First-principles data

orthorhombic IrRh2 (Cmcm)
functional: r²SCAN+rVV10
adhesion energy per unit area on MgO(001) at the r²SCAN+rVV10 level: 1.26 J/m^2
interfacial energy with MgO(001) (r2SCAN+rVV10): 3.30 J/m^2
wetting ratio W_ad/2γ with MgO(001) (r²SCAN+rVV10): 0.19

IrPt2 (Cmcm)
functional: r²SCAN+rVV10
adhesion energy per unit area on MgO(001) at the r²SCAN+rVV10 level: 1.12 J/m^2
interfacial energy with MgO(001) (r2SCAN+rVV10): 2.96 J/m^2
wetting ratio W_ad/2γ with MgO(001) (r²SCAN+rVV10): 0.20

orthorhombic Rh2SiZr (Cmcm)
functional: r²SCAN+rVV10
adhesion energy per unit area on MgO(001) at the r²SCAN+rVV10 level: 1.24 J/m^2
interfacial energy with MgO(001) (r2SCAN+rVV10): 2.53 J/m^2
wetting ratio W_ad/2γ with MgO(001) (r²SCAN+rVV10): 0.25

orthorhombic HfSi2Ta3 (Fmm2)
functional: r²SCAN+rVV10
adhesion energy per unit area on MgO(001) at the r²SCAN+rVV10 level: 1.36 J/m^2

NiAs-type IrSb, partner: MgO(001), face: (1 0 1)
functional: r²SCAN+rVV10
adhesion energy per unit area on MgO(001) at the r²SCAN+rVV10 level: 1.23 J/m^2
wetting ratio W_ad/2γ with MgO(001) (r²SCAN+rVV10): 0.38

rock-salt TaC (Fm-3m)
functional: r²SCAN+rVV10
adhesion energy per unit area on MgO(001) at the r²SCAN+rVV10 level: 2.30 J/m^2

tetragonal Cu2Si2Y (I4/mmm)
functional: r²SCAN+rVV10
adhesion energy per unit area on MgO(001) at the r²SCAN+rVV10 level: 0.79 J/m^2

orthorhombic Au3Ca2La (Cmmm)
functional: r²SCAN+rVV10
adhesion energy per unit area on MgO(001) at the r²SCAN+rVV10 level: 0.67 J/m^2